DFT results

r2SCAN-D4//ωB97X-D3(BJ) run on the gas-phase ligand exchange IrF6 + BH3 → IrHF5 + BH2F (remark: not checked against measurements; strong spin-orbit coupling is left out) finished: molar reaction enthalpy ΔrH at T = 298 K = -144.6 kJ mol⁻¹
PBE0-D3(BJ) run on the gas-phase reaction Cu(hfac)(vtms) + H2 → CuH(vtms) + Hhfac, hfac: hexafluoroacetylacetonato, vtms: vinyltrimethylsilane (remark: not checked against measurements) finished: ΔH(298 K) of reaction = 163.0 kJ mol⁻¹, entropy change of the reaction at 298 K and 1 bar = 83 J/(mol K)
PBE0-D3(BJ) run on gas-phase reaction Al(CH3)ClF → AlF + CH3Cl (remark: not checked against measurements) finished: enthalpy change for the reaction at 298 K = 285.4 kJ mol⁻¹, ΔrS(298 K, 1 bar) = 118 J/(mol K)
ωB97M-V//ωB97X-D3(BJ) run on gas-phase reaction Hf(CH3O)(MeCp)2(CH3) + SiH3NHSiH3 → Hf(N(SiH3)2)(CH3O)(MeCp)2 + CH4, second reactant: a molecular model of an imide bridge; surface modeled: silicon nitride (remark: not checked against measurements) finished: molar reaction enthalpy ΔrH at T = 298 K = -127.9 kJ mol⁻¹, reaction Gibbs energy ΔrG at 100 °C and 1 bar = -101.3 kJ mol⁻¹, reaction Gibbs energy ΔrG at 200 °C and 1 bar = -94.5 kJ mol⁻¹, reaction Gibbs energy ΔrG at 300 °C and 1 bar = -87.6 kJ mol⁻¹, reaction Gibbs energy ΔrG at 400 °C and 1 bar = -80.7 kJ mol⁻¹
PBE0-D3(BJ)//ωB97X-D3(BJ) run on the gas-phase ligand exchange Ga(CH3)3 + Al(CH3)2Cl → Ga(CH3)2Cl + Al(CH3)3 (remark: not checked against measurements) finished: molar reaction enthalpy ΔrH at T = 298 K = 20.9 kJ mol⁻¹
PBE0-D3(BJ)//ωB97X-D3(BJ) run on the gas-phase reaction HfCpCl3 + C6H5OH → Hf(OC6H5)CpCl2 + HCl, second reactant: a molecular model of a phenolic hydroxyl; surface modeled: an oxidised carbon mask, or a resist (remark: not checked against measurements) finished: molar reaction enthalpy ΔrH at T = 298 K = 12.8 kJ mol⁻¹
ωB97M-V//PBE0-D3(BJ) run on gas-phase reaction Ti(OiPr)4 + NH3 → Ti(NH2)(OiPr)3 + iPrOH (remark: not checked against measurements) finished: ΔH(298 K) of reaction = 73.3 kJ mol⁻¹, Gibbs free energy of reaction at 298 K and 1 bar = 57 kJ mol⁻¹, Gibbs free energy of reaction at 500 K and 1 bar = 43 kJ mol⁻¹, Gibbs free energy of reaction at 700 K and 1 bar = 28 kJ mol⁻¹
ωB97M(2)//PBE0-D3(BJ) run on gas-phase reaction Sc(OiPr)3 → ScH(OiPr)2 + Me2CO (remark: not checked against measurements) finished: ΔH(298 K) of reaction = 230.7 kJ mol⁻¹
PBE0-D3(BJ) run on gas-phase reaction Al(EtCp) → Al + EtCp (remark: not checked against measurements) finished: enthalpy change for the reaction at 298 K = 380.1 kJ mol⁻¹, ΔrS(298 K, 1 bar) = 146 J/(mol K)
ωB97M-V//PBE0-D3(BJ) run on gas-phase reaction Sc(Me-amd)Cp2 → Sc(CH3NC(CH3)NCH2)Cp2 + H, Me-amd: N,N'-dimethylacetamidinate (remark: not checked against measurements) finished: enthalpy change for the reaction at 298 K = 356.6 kJ mol⁻¹
PBE0-D3(BJ)//ωB97X-D3(BJ) run on gas-phase reaction SnCl2 + CH3OH → Sn(CH3O)Cl + HCl finished: molar reaction enthalpy ΔrH at T = 298 K = 54.5 kJ mol⁻¹
PBE0-D3(BJ)//ωB97X-D3(BJ) run on RhH(CO)4 + SiH2 → Rh(SiH3)(CO)4 (insertion, gas phase) (remark: the same calculation in ωB97M-V missed its lab check on transition metals' reaction enthalpies) finished: molar reaction enthalpy ΔrH at T = 298 K = -286.0 kJ mol⁻¹
ωB97M(2)//PBE0-D3(BJ) run on gas-phase reaction Sb(tBu)3 → SbH(tBu)2 + Me2C=CH2 (remark: not checked against measurements) finished: ΔH(298 K) of reaction = 72.0 kJ mol⁻¹
CCSD(T)//ωB97X-D3(BJ) run on the gas-phase ligand exchange TiBr4 + Al(CH3)3 → Ti(CH3)Br3 + Al(CH3)2Br (remark: not checked against measurements) finished: molar reaction enthalpy ΔrH at T = 298 K = -10.6 kJ mol⁻¹
CCSD(T)//PBE0-D3(BJ) run on gas-phase reaction Al(hfac)I2 → Al(hfac)I + I, hfac: hexafluoroacetylacetonate (remark: not checked against measurements) finished: enthalpy change for the reaction at 298 K = 274.5 kJ mol⁻¹
CCSD(T)//ωB97X-D3(BJ) run on gas-phase ligand exchange between ZrCl4 and SiH(CH3)3 to form ZrHCl3 and SiCl(CH3)3 (remark: not checked against measurements) finished: molar reaction enthalpy ΔrH at T = 298 K = 89.2 kJ mol⁻¹
PBE0-D3(BJ) run on gas-phase reaction CF2CO → CF2 + CO (remark: not checked against measurements) finished: enthalpy change for the reaction at 298 K = 56.6 kJ mol⁻¹, ΔrS(298 K, 1 bar) = 150 J/(mol K)
ωB97M-V//PBE0-D3(BJ) run on the gas-phase reaction NbOCl3 → NbCl3 + O (remark: not checked against measurements) finished: enthalpy change for the reaction at 298 K = 712.4 kJ mol⁻¹
RPBE//PBE0-D3(BJ) run on the gas-phase reaction Pt(CH3)3Cp → Pt(cyclo[CCHCHCHCH])(CH3)2 + CH4 (remark: not checked against measurements) finished: enthalpy change for the reaction at 298 K = 70.9 kJ mol⁻¹
ωB97M-V//ωB97X-D3(BJ) run on gas-phase reaction MoOF4 + Si(OH)2(OSiH3)2 → MoO(OSi(OH)(OSiH3)2)F3 + HF, second reactant: a molecular model of a geminal silanol; surface modeled: silica (remark: not checked against measurements; the new group bends back onto the metal, which a surface may not allow) finished: molar reaction enthalpy ΔrH at T = 298 K = -11.1 kJ mol⁻¹, reaction Gibbs energy ΔrG at 100 °C and 1 bar = 7.9 kJ mol⁻¹, reaction Gibbs energy ΔrG at 200 °C and 1 bar = 13.2 kJ mol⁻¹, reaction Gibbs energy ΔrG at 300 °C and 1 bar = 18.5 kJ mol⁻¹, reaction Gibbs energy ΔrG at 400 °C and 1 bar = 23.7 kJ mol⁻¹
ωB97M(2)//PBE0-D3(BJ) run on gas-phase reaction CH3CH(CH3)NCHCH3 → CH3CHCH2 + CH3CHNH (remark: not checked against measurements) finished: enthalpy change for the reaction at 298 K = 94.1 kJ mol⁻¹
PBE0-D3(BJ) run on the gas-phase reaction Hf(MeCp)2Me(OMe) + HF → Hf(MeCp)2MeF + MeOH (remark: not checked against measurements) finished: ΔH(298 K) of reaction = -48.5 kJ mol⁻¹, entropy change of the reaction at 298 K and 1 bar = 26 J/(mol K)
rev-vdW-DF2//PBE0-D3(BJ) run on gas-phase reaction Al(dmap)I2 → Al(CH3)I2 + CH3N(CH3)CH2CHO, dmap: 1-dimethylamino-2-propoxide (remark: not checked against measurements) finished: enthalpy change for the reaction at 298 K = 272.9 kJ mol⁻¹
ωB97M-V//PBE0-D3(BJ) run on the gas-phase reaction Mo(NtBu)2(OtBu)2 → Mo(NtBu)2(OH)(OtBu) + Me2C=CH2 (remark: not checked against measurements) finished: ΔH(298 K) of reaction = 75.7 kJ mol⁻¹, Gibbs free energy of reaction at 298 K and 1 bar = 16 kJ mol⁻¹, Gibbs free energy of reaction at 500 K and 1 bar = -27 kJ mol⁻¹, Gibbs free energy of reaction at 700 K and 1 bar = -70 kJ mol⁻¹
PBE0-D3(BJ)//ωB97X-D3(BJ) run on gas-phase reaction CoCp2 + Si(OH)(NH2)3 → Co(OSi(NH2)3)Cp + CpH, second reactant: a molecular model of a silanol on nitride; surface modeled: silicon nitride (remark: not checked against measurements; the new group bends back onto the metal, which a surface may not allow; a ground state's spin is unsure) finished: molar reaction enthalpy ΔrH at T = 298 K = 45.1 kJ mol⁻¹
optB88-vdW//PBE0-D3(BJ) run on the gas-phase reaction cyclo[CH2CH2CH2CHCH] → CpH + H2 (remark: not checked against measurements) finished: enthalpy change for the reaction at 298 K = 83.2 kJ mol⁻¹
PBE0-D3(BJ) run on gas-phase reaction InEt2(hmds) + H2O → InEt(hmds)(OH) + C2H6, hmds: bis(trimethylsilyl)amido (remark: not checked against measurements) finished: ΔH(298 K) of reaction = -56.8 kJ mol⁻¹, entropy change of the reaction at 298 K and 1 bar = 5 J/(mol K)
PW6B95-D3(BJ)//ωB97X-D3(BJ) run on gas-phase ligand exchange between SiH3N(CH3)2 and SiH2Cl2 to form SiH3Cl and SiH2ClN(CH3)2 (remark: not checked against measurements) finished: molar reaction enthalpy ΔrH at T = 298 K = -19.7 kJ mol⁻¹
RPBE//PBE0-D3(BJ) run on gas-phase reaction Al(MeCp)(CH3)2 → Al(MeCp) + C2H6 (remark: not checked against measurements) finished: enthalpy change for the reaction at 298 K = 20.3 kJ mol⁻¹
r2SCAN-D4//ωB97X-D3(BJ) run on the gas-phase ligand exchange TiI4 + BCl3 → TiClI3 + BCl2I (remark: not checked against measurements) finished: molar reaction enthalpy ΔrH at T = 298 K = 17.1 kJ mol⁻¹
rev-vdW-DF2//PBE0-D3(BJ) run on gas-phase reaction Al(CH3CH(CH2)CH3)2(N(CH3)2) → Al(CH3CH(CH2)CH3)(CH3CHCH2)(N(CH3)2) + CH3 (remark: not checked against measurements) finished: enthalpy change for the reaction at 298 K = 315.2 kJ mol⁻¹
r2SCAN-D4//ωB97X-D3(BJ) run on bimolecular gas-phase addition step H2 + WOF4 → WH(OH)F4 (remark: not checked against measurements) finished: molar reaction enthalpy ΔrH at T = 298 K = 107.7 kJ mol⁻¹